Calculated properties

Y3ScAg2 (P4/mmm) by PET-MAD-S 1.6 (machine-learned potential) -> K0 55 GPa
Pt3PdCo2Si6 (Pmm2) by PBEsol -> K0 201 GPa
Ca₃MgC₆ (Pm) by PET-MAD-S 1.6 (machine-learned potential) -> K0 75 GPa
Ti₂V₂N (P4/mmm) by r2SCAN -> K0 201 GPa
PtPdNi₂Si₂Ge₂ (Pm) by MACE-MPA-0 (machine-learned potential) -> K0 140 GPa
CoNi4 (I4/m) by PBEsol -> K0 233 GPa
SrCaCu₂O₄ (I4/mmm) by PBEsol -> K0 128 GPa
Sr2Pt2Sn (C2/c) by SevenNet-l3i5 (machine-learned potential) -> K0 59 GPa